{"formula": "a-MgSiO3", "case": "one Ne atom, at one cell's bottleneck, in a ring of 2 Mg, 3 Si and 5 O atoms, centred 2.03 Å from the nearest atom of the undisturbed glass, closest contact Ne to O 2.31 Å, at the transition state", "xc": "r²SCAN+rVV10", "remark": "a learned potential made the glass; bonds of the glass change", "harmonic wavenumber of the guest with the glass held still (highest mode) [cm-1]": 360, "harmonic wavenumber of the guest with the glass held still (2nd highest mode) [cm-1]": 210}
{"formula": "a-Y2O3", "case": "one H2 molecule, at rest in the lowest-energy site of one cell, centered 2.44 Å from the nearest atom of the pristine glass, shortest contact H–O 2.10 Å", "xc": "r²SCAN+rVV10", "remark": "a learned potential made the glass; for the intact gas, which may also react with the glass", "harmonic wavenumber of the guest with the glass held still (highest mode) [cm-1]": 3950, "harmonic wavenumber of the guest with the glass held still (2nd highest mode) [cm-1]": 930, "harmonic wavenumber of the guest with the glass held still (3rd highest mode) [cm-1]": 660, "harmonic wavenumber of the guest with the glass held still (4th highest mode) [cm-1]": 470, "harmonic wavenumber of the guest with the glass held still (5th highest mode) [cm-1]": 390, "harmonic wavenumber of the guest with the glass held still (6th highest mode) [cm-1]": 230}